Computed values

formula, symmetry, system, theory, remark, result
CaAgCdO₃, #2, -, DFT (r2SCAN), -, calculated Kane energy at the minimum direct band gap 1.01 eV
Pt2Cu4Zn, C2/m, start: r²SCAN, G0W0 from r²SCAN, -, "G0W0 quasiparticle lifetime of electrons 2 eV above the Fermi level 11.6 fs; G0W0 electron inelastic mean free path at 2 eV 13.4 nm; hot-hole lifetime at 2 eV (G0W0) 8.1 fs; hole λ_inel (2 eV, G₀W₀) 0.9 nm; G0W0 electron inelastic mean free path at 5 eV 2.6 nm"
ordered Mg₀.₅Zn₀.₅PS₃, #163, -, HSE06+D3, -, calculated minimum direct energy gap 3.78 eV; density 2.97 g/cm³; energy above the convex hull of competing phases 0 meV per atom
Li₂SnMoO₆, #146, -, r²SCAN+U, -, ΔE_f -2.06 eV per atom
Sc2PoS2, Immm, -, r²SCAN+rVV10, -, net spin moment 0.00 μB/atom
Ta₂As, #129, -, r²SCAN+rVV10, -, density 13.82 g/cm³; energy above the convex hull of competing phases 73 meV per atom; cohesive energy (E_coh) 7.01 eV per atom; electronic density of states at the Fermi level N(E_F) 0.47 per eV per atom
ordered In₀.₂₅Al₀.₇₅Sb, #215, "temperature: 300, mass of: In, mass: 27.0", "Boltzmann equation in r²SCAN+rVV10, with In's mass set to 27", -, "relative coherence contribution to the lattice thermal conductivity at 300 K (BTE, r2SCAN, one element's mass changed) 0.54 %; four-phonon contribution to the total scattering rate of heat-carrying phonons at 300 K with one element's mass modified (BTE, r2SCAN) 20.2 %; phonon mean free path at 50% cumulative lattice thermal conductivity at 300 K (BTE, r2SCAN, one element's mass changed) 331.6 nm; r2SCAN phonon thermal conductivity in the a direction at 300 K from Boltzmann transport theory with one element's mass artificially altered 34.79 W/(m·K); b-axis lattice thermal conductivity at 300 K (BTE, r2SCAN) with the atomic mass of one element changed 34.79 W/(m·K); κ_ph ∥ c (300 K, phonon BTE, DFT-r2SCAN, modified mass for one element) 34.79 W/(m·K)"
ordered Sr₀.₅Ca₀.₅TaNbO₆, #147, -, G0W0 with the Bethe-Salpeter equation (from r²SCAN), -, calculated optical energy gap from BSE on top of G0W0 5.04 eV; lowest zero-momentum exciton energy E_X (G0W0/BSE) 5.04 eV; calculated electron–hole binding energy counted in the optical gap E_opt 1.20 eV
DyYbMg₄Cd₂, #115, -, DFT (r2SCAN), 4f levels left out, calculated energy band gap 0.00 eV
Ag₂BeSiTe₄, #82, temperature: 300, DFT (r2SCAN), -, c-axis lattice thermal conductivity at 300 K from the Boltzmann transport equation with r2SCAN 1.44 W/(m·K)
Ba3NiO4, I4/mmm, -, r²SCAN+rVV10, -, bulk elastic modulus 96 GPa
TlPbF3, Pm-3m, -, hybrid DFT (HSE06), or more, smallest HSE06-calculated vertical energy distance from the hole band to the next band near the VB edge 3.00 eV